DFT results

r2SCAN with HSE06 band edges gives a vanadium dopant on a tantalum site in Ca4 O9 Ta2 [#14] (site 4e at 0.17 0.51 0.34) (remark: further charges may be stable) a zero-phonon line (ZPL) for hole capture at q = -1 of 3.35 eV, a reorganisation energy λ for hole capture by a centre of charge -1 of 0.97 eV, an avg. phonon energy (h⁺ capture at q = -1) of 77 meV, a lower bound on the electron–phonon coupling strength (Huang–Rhys S) for hole capture at defect charge -1 of 12.7, a classical barrier for nonradiative hole capture in charge state -1 of 1.45 eV and an emission peak energy for radiative hole capture in charge state -1 of 2.37 eV.
r2SCAN predicts that lanthanum platinum borocarbide [#139] has a B–C nearest-neighbor distance of 1.48 Å, a Pt–B nearest-neighbor distance of 2.28 Å and a La–C nearest-neighbor distance of 2.75 Å.
r2SCAN gives the hollandite-type KCr4O8 (001) surface (terminated by KCr4O8 over KCr4O8) a scalar surface stress ½ Tr f (positive if tensile) of -1.5 N/m.
r2SCAN gives the ordered Ga0.75Al0.25 (021) surface [#65] (terminated by Ga3Al over Ga3Al) an electron work function of 4.06 eV.